crystal; space group; case; theory; remark; ¹⁷⁷Hf Fermi contact hyperfine interaction [MHz]; ¹⁷⁷Hf anisotropic hyperfine parameter b (A∥ = a + 2b) [MHz]
polar orthorhombic HfO2; No. 29; W-on-Hf substitution (W_Hf), charge +1, spin 1/2, about C1 symmetry, nucleus: Hf with 7 O at 2.02 to 2.24 Å, 3.39 Å from the atom with the most spin; PBEsol on HSE06 geometries; "hardly checked against measurements for such a metal; the electron may be partly the host's own; the isotropic part lacks core polarization"; 16.0; 0.69